First-principles data

third intermediate in the aqueous cleavage of the Si-Si bond of SiF2-Si on an edge of a ten-atom cage cut from silicon and capped with H, as on a (100) face (a cluster model of silicon) by NH2O⁻, 3 further explicit waters, etchant at 1 mol/L, associative path; at this point: adduct
functional: ωB97M-V/SMD//B3LYP-D4
Si-Si Wiberg bond order (bond to the leaving group): 0.71
intrinsic atomic orbital charge on the central Si: 1.38 e
intrinsic atomic orbital charge on the leaving Si: -0.10 e